Simulation summary

Formula  Space group  Theory  Direct absorption coefficient at 589 nm [per μm]  Theoretical maximum power conversion efficiency of a 0.5 μm thick solar cell from direct absorption [%]
Rb2YNpO6  Fm-3m  r²SCAN shifted to the HSE06 gap+SOC  0.00  6.7
CoSbSe  P213  r²SCAN shifted to the HSE06 gap  50  29.2
Cu5MgO8  F-43m  r²SCAN shifted to the HSE06 gap  0.00  13.1
GeV4Se4S4  F-43m  r²SCAN shifted to the HSE06 gap  23  23.9
Cs2MoCl6  Fm-3m  r²SCAN+U+rVV10 shifted to the HSE06 gap  0.00  15.5
pyrochlore Y2V2O7  -  r²SCAN+U shifted to the HSE06 gap  0.00  7.6
Cs2HgTe  Fm-3m  r²SCAN shifted to the HSE06 gap+SOC  0.00  14.7
Cs2TlAsBr6  Fm-3m  r²SCAN shifted to the HSE06 gap+SOC  13  22.3
Ba6CmO8  Fm-3m  r²SCAN shifted to the HSE06 gap  0.00  20.5
Cu6SnO8  Fm-3m  r²SCAN shifted to the HSE06 gap  0.00  12.5
Sr6Si2NF  Fm-3m  r²SCAN+rVV10 shifted to the HSE06 gap  28  8.9
vacancy-ordered double perovskite K2SnBr6  Fm-3m  r²SCAN+rVV10 shifted to the HSE06 gap  0.00  6.0
Cs2LiMn(CN)6  Fm-3m  r²SCAN shifted to the HSE06 gap  0.00  0.0
Rb2BiPuO6  Fm-3m  r²SCAN shifted to the HSE06 gap  0.00  13.6
Tl3NbSe4  I-43m  r²SCAN shifted to the HSE06 gap+SOC  0.00  11.2
Ba2BiAlO6  Fm-3m  r²SCAN shifted to the HSE06 gap  7.6  21.0